Simulation summary

When a Zn atom (with a share of the trapped electrons; neighbours O at 1.97, 2.07 and 2.14 Å; nearest metal In at 2.60 Å; 1.72 Å from the defect) at an O vacancy (charge 0; the missing O was bonded to 1 In and 2 Zn; nearest metals Zn at 1.7 Å, In at 1.8 Å, Zn at 2.4 Å, In at 3.5 Å and In at 3.5 Å) in amorphous indium zinc oxide with an atomic In:Zn ratio of 2:1 is calculated with r²SCAN (remark: not checked against measurements; a learned potential made the glass; includes a lasting rearrangement of the glass; with the core hole its sign may differ), the initial-state Zn 1s core-level binding energy shift relative to the Zn average in the defect-free film is 0.88 eV and the initial-state chemical shift of the Zn 1s XPS binding energy from the same atom's defect-free value is 0.63 eV.

When the V_{Si}–P_{Si} center in zinc-blende GeSi in F-43m, cubic (an ordered alloy, net spin 2 μB at charge -1 and 1 μB at charge -2) is calculated with HSE (remark: the same atoms are lower as another defect; the spin is unsure; such energies were too low in their lab check), the vertical emission energy for radiative electron capture at charge state -1 is 0.11 eV, the optical ionization energy (vertical) for electron detrapping from charge -2 is 0.46 eV, the vertical emission energy for recombination of a valence band hole with the defect in charge state -2 is 0.63 eV and the vertical optical ionization energy, hole to the valence band, initial charge state -1 is 0.98 eV.